Calculated properties

With r2SCAN on r2SCAN+rVV10 geometries, we obtain for a surface In atom (bonded to 5 O, and to O of the adsorbate; 1.4 Å below the adsorbate-free surface's top heavy atom; one of 2 alike) beside the adsorbed product of the step OH* + AcOH → OAc* + H2O on hydroxylated bixbyite In$_2$O$_3$(111) surface with 3.4 bridging OH groups per nm² (coverage 0.56 per nm²) (remark: the product may have lower forms) a Bader charge of In (ground state) of 1.97 e, a Bader charge of In (with the core hole, counting its charge) of 2.41 e and a range of the initial-state In 3d5/2 shifts over the like atoms (highest less lowest) of 0.21 eV. Calculations on the In-Si pair (InGe–SiGe) in diamond-cubic Ge (Fd-3m) (at the measured lattice, charge -1, atom: In with 1 Si at 2.52 Å and 3 Ge at 2.56 Å, part of the defect) with r²SCAN yield a Bader charge of In (ground state) of 0.35 e.